DFT results

| Compound | Symmetry | System | Functional | Result |
|---|---|---|---|---|
| ScInAlN₃ | C2/m | under biaxial strain of -3.6% in the (100) plane | DFT (LDA) | mean in-plane stress (negative in compression) -17.33 GPa |
| B2 NiAl | Pm-3m | -2.4% uniaxial strain along [001] | DFT (PBE) | average DOS within approximately ±0.2 eV of the Fermi level 0.422 states/eV per atom; average Fermi velocity 7.289 10⁵ m/s; longitudinal stress in uniaxial tension (+) or compression (−) -2.207 GPa |